Simulation summary

Crystal & Space group & System & Functional & Atomic volume [Å³ per atom] \\
\hline
In₂AlAs₂Sb & I4̄m2, #119 & 6 GPa & PET-MAD-S 1.6 (machine-learned potential) & 26.0 \\
BeCu₂SiTe₄ & I4̄2m, #121 & - & PET-OMAD-S (machine-learned potential) & 24.7 \\
Ca₁₀MgCd & I4/mmm, #139 & - & HSEsol & 38.0 \\
CsRbK2Au2Sb2 & Pm & -0.5% biaxial strain in the (001) plane & PET-MAD-S 1.6 (machine-learned potential) & 37.0 \\
MgTi₃N & Pm3̄m, #221 & - & r²SCAN & 14.6 \\
SnGe₄C & I4̄m2, #119 & 1 GPa & r²SCAN & 20.4 \\
Mg₂B & R3̄m, #166 & - & r2SCAN+D3(BJ) & 15.5 \\
BaCaS₂ & R3̄m, #166 & (0001) plane strained biaxially by +0.8% & LAK & 28.7 \\
InGaTe₂ & Cm, #8 & - & LDA & 28.0 \\
La3TaO7 & C2221 & - & PET-OMAD-S (machine-learned potential) & 15.4 \\
ZrIr₂Zn & P4/mmm, #123 & - & PET-OMat-S (machine-learned potential) & 15.8 \\
FrInS₂ & C2/c, #15 & - & PET-MAD-S 1.6+D3(BJ) (machine-learned potential) & 35.1 \\